First-principles data

Within HISS, MgHg2Zn2Se5 (magnesium mercury zinc selenide) [I-4m2] is found to have a me* of 0.12 m_e.

Within HSE, the (100) face of BaAu3Ge (barium gold germanide) [I4mm] (film 7.1 angstroms in thickness) (remark: doubtful: it includes the strain energy of another functional's geometry) is found to have a surface formation energy of 0.64 J/m^2.

Neutral interstitial calcium in Ca2VMnO7 (calcium vanadium manganese oxide) [Cm] (periodic cell with 33 atoms) was studied in HSE, where its calculated maximum gap around the Fermi energy equals 2.823 eV, its calculated energy gap between occupied and unoccupied states equals 2.823 eV, its net spin magnetisation per cell equals 8 μ_B and its largest local spin magnetic moment μ_spin equals 2.470 μ_B.

A neutral Al vacancy (next to 8 Al and 6 Cr) in Cr3Al4 [I4/mmm] (35-atom cell, Cr-rich) was studied in rVV10 (remark: doubtful: it includes the strain energy of another functional's geometry), where its formation energy E_f equals 2.47 eV.

Substitutional indium on the magnesium site in intermetallic CaMgCu [Pbcm] (1 out of 8) was studied in HSE (remark: doubtful: it includes the strain energy of another functional's geometry), where its substitutional energy equals -0.63 eV.

Ta substituting for Ti in TiW6 [R-3m] (1 in 4) was studied in r²SCAN, where its DOS within ~0.4 eV of EF equals 0.407 states/eV per atom.

Within HSE06+D3(BJ), substitutional oxygen on the chlorine site in ThSe2Cl2 [C2/m] (1 out of 12) is found to have a calculated maximum gap around the Fermi energy of 0.959 eV, a calculated energy gap between occupied and unoccupied states of 0.417 eV, a net spin magnetisation per cell of 1 μ_B and a largest local spin magnetic moment μ_spin of 0.110 μ_B.

Within rVV10, substitutional gold on the hafnium site in 1T-HfS2 (1 out of 9) is found to have a net spin magnetisation per cell of 1 μ_B and a largest local spin magnetic moment μ_spin of 0.216 μ_B.